Q: What does r²SCAN give for FeNiRh4Al2 (1 0 1) [#123] (terminated by a half layer of FeNi over 2 Rh)?
A: The E_surf is 2.5 J m⁻².

Q: What does r2SCAN+U give for the (110) surface of KNa2FeO3 [Pnma] (ending in KFeO over Na4O4)?
A: The E_surf is 0.7 J m⁻².

Q: What does r²SCAN give for Lu2TiO5 (0 0 1) [#62] (terminated by LuO over O)?
A: The E_surf is 1.4 J m⁻².

Task: estimate the r²SCAN result for CaAu (0 0 1) [#63] (terminated by CaAu over CaAu).
Answer: E_surf 0.8 J m⁻²

Q: What does r2SCAN+rVV10 give for the (101) surface of BiSbS3 [Pnma] (ending in S over S)?
A: The E_surf is 0.4 J m⁻².

Task: estimate the r²SCAN result for the (010) surface of KDy(SO4)2·H2O [P21/c] (ending in OH over OH and O).
Answer: E_surf 0.3 J m⁻²

Q: What does r²SCAN give for the (101) surface of LaPt2Ge2 [P4/nmm] (ending in half a plane of La over PtGe)?
A: The E_surf is 1.2 J m⁻².

Q: What does r2SCAN+rVV10 give for Cu2SiTe3 (0 1 0) [#9] (terminated by a half layer of Cu2Te2 over CuSiTe2)?
A: The E_surf is 0.7 J m⁻².

Q: What does r²SCAN give for the (10-1) surface of Sr2BiV3O11 [P-1] (ending in O over O, O, SrO, SrVO, BiVO2 and V)?
A: The E_surf is 0.5 J m⁻².

Q: What does r²SCAN give for MnNb3O6 (1 1 -1) [#12] (terminated by 2 O over O)?
A: The E_surf is 0.8 J m⁻².

Task: estimate the r²SCAN result for TiNbSn (0 1 0) [#63] (terminated by Ti over Sn).
Answer: E_surf 1.0 J m⁻²

Q: What does r²SCAN give for the (001) surface of ErB2C2 [P4/mbm] (ending in half a plane of Er over B2C2)?
A: The E_surf is 1.8 J m⁻².